Simulation summary

At the r²SCAN level, a (011̄2)-oriented surface of WTeO₆ in R3̄, No. 148 (remark: may be polar) shows a surface formation energy of 1.74 J/m².
At the HSE level, BeZnSi2P4 in Pc shows a mean atomic volume of 17.8 Å3/atom.